DFT results

rev-vdW-DF2//r2SCAN+rVV10 predicts that the reaction GeH4(g) + Cl* → H* + GeH3Cl(g) (exchange with a surface group; the two bonds swap partners) at a surface Si atom on Cl-terminated Si(001)-(2×1) under −1.5% biaxial strain (2.29 nm² supercell) (remark: not checked against measurements) has an adsorption energy before reaction (negative if bound) of -0.13 eV, a reaction energy (from the separated reactants to the separated products) of 0.23 eV and a reaction energy (from the separated reactants to the adsorbed products, before desorption) of 0.37 eV.

rev-vdW-DF2//r2SCAN+rVV10 gives the etch step (*O)3SiF + HCOOH(g) → (*O)2SiF(OCHO) + *OH (HCOOH breaking the Si-O back bond) on a-SiO₂ with 4.1 surface OH sites per nm² (at the Si atom initially bonded to one F (1.59 Å) and three O (1.60, 1.61, 1.63 Å), 1.63 Å bond cleaved, 1.45 nm² surface cell) (remark: not checked against measurements; one patch of a glass that a learned potential made; one site of one small amorphous model; the reference surface relaxed to a lower form; the surface is metastable, as it has a lower form) an adsorption energy before reaction (negative if bound) of -0.76 eV, a reaction energy (from the separated reactants to the product) of -0.82 eV and a reaction energy (from the separated reactants to the product, at the best site found) of -1.06 eV.